{"formula": "a-InGaZnO4", "case": "O atom (bonded to 2 In and 1 Ga; 3.72 Å from the defect) at an O vacancy (charge 0; the missing O was bonded to 2 In and 1 Zn; nearest metals In at 1.8 Å, In at 1.8 Å, Zn at 2.9 Å, Zn at 3.4 Å and Ga at 3.6 Å)", "xc": "r²SCAN", "remark": "not checked against measurements; a learned potential made the glass; with the core hole its sign may differ", "O 1s XPS binding energy shift (initial-state approximation) referenced to the mean of all O sites in the defect-free film [eV]": -0.32, "ΔE_B(O 1s, initial state) with respect to the same site in the defect-free cell [eV]": -0.32}